Computed values

At the DFT (r2SCAN) level, tetragonal AZTS (Ag2ZnSnS4) (space group I-4, No. 82) (calculated at 300 K) shows a lattice thermal conductivity (a) of 0.84 W/(m K), a lattice thermal conductivity (b) of 0.84 W/(m K) and a lattice thermal conductivity (c) of 0.77 W/(m K).